KGdCoO3 (No. 63) was studied in r2SCAN+U shifted to the HSE06 gap, where its refractive index at 589 nm for light polarized along a equals 2.01, its n (E ∥ b, λ = 589 nm) equals 1.80 and its index of refraction along c at a wavelength of 589 nm equals 1.97.
Within DFT (r2SCAN), Ca2LaCu2 (No. 127) is found to have a V/N of 26 A^3/atom.
KTlGeTe3 (No. 2) was studied in r2SCAN+rVV10, where its V/N equals 35 A^3/atom.
CsRb2PuF6 (No. 14) was studied in hybrid DFT (HSE06), where its calculated E_gap equals 3.3 eV.
Within DFT (r2SCAN), Y2Pt2Zn (Immm) is found to have a C_abs/V of a small sphere in water (400–700 nm) of 25 μm²/μm³ and a C_abs/V of a small sphere in water (700–1350 nm) of 5.3 μm²/μm³.
Y2AuGa (No. 123) was studied in DFT (r2SCAN), where its DOS at the Fermi level equals 0.48 per eV per atom.
Ba5Y8Ni4O21 (I4/m) was studied in r2SCAN+U, where its number of 2p electrons per oxygen atom in filled states equals 5.1 and its occupied O 2p band center relative to the valence band maximum equals -2.23 eV.
Ti2O(PO4)2 (No. 2) was studied in DFT (r2SCAN), where its r²SCAN bandgap excluding SOC equals 3.50 eV.
Within r2SCAN+U, PbNp(PO4)2 (No. 148) is found to have a number of 6s electrons per lead atom in filled states of 2.0, an occupied Pb 6s band center relative to the valence band maximum of -5.80 eV, a number of 6p electrons per lead atom in filled states of 0.7, an occupied Pb 6p band center relative to the valence band maximum of -3.37 eV, a number of 6d electrons per neptunium atom in filled states of 1.3 and an occupied Np 6d band center relative to the valence band maximum of -4.53 eV.
NaCaTaS4 (No. 11) was studied in DFT (r2SCAN), where its r²SCAN bandgap excluding SOC equals 2.52 eV.
Within r2SCAN+rVV10, Tl2MgSn2S6 (C2/m) is found to have an energy above hull (E_hull) of 0.0 meV per atom, a cohesive energy per atom of 3.64 eV per atom, a calculated density of 5.27 g/cm3 and an E_form (SOC) of -0.710 eV per atom.
Within DFT (r2SCAN), Na5AmTaP4 (No. 9) is found to have a spontaneous magnetization of 0.30 T.
PrMo6S8 (No. 148) was studied in DFT (r2SCAN), where its Fermi-level DOS projected onto Pr 5d orbitals (per eV per Pr atom) equals 0.16, its Fermi-level DOS projected onto Mo 4d orbitals (per eV per Mo atom) equals 0.69 and its Fermi-level DOS projected onto S 3p orbitals (per eV per S atom) equals 0.19.
Tl3La2PuS6 (No. 12) was studied in r2SCAN+rVV10, where its calculated E_gap equals 1.0 eV.
RbSm(CO3)2 (C2/c) was studied in hybrid DFT (HSE06) (remark: 4f levels left out), where its calculated smallest direct gap equals 6.10 eV.
Within r2SCAN+rVV10, RbMnUSe3 (Cmcm) is found to have a calculated E_gap of 0.0 eV.